DFT results

Fe5Ni2 [I4/mmm, tetragonal] was studied in r2SCAN, where its enthalpy of formation equals -0.03 eV/atom. BiSc4Te3 [R3m, rhombohedral] was studied in r2SCAN+rVV10, where its enthalpy of formation equals -1.23 eV/atom. Hf5N4 [R-3m, rhombohedral] was studied in r2SCAN, where its enthalpy of formation equals -1.71 eV/atom. Ba8AuN4 [R-3m, rhombohedral] was studied in r2SCAN+rVV10, where its enthalpy of formation equals -0.66 eV/atom.